Computed values

compound; space group; lab value; theory; compression modulus [GPa]
Cu2O; Pn-3m; bulk modulus = 110 GPa (cuprite, 300 K, adiabatic); GGA-PBE; 112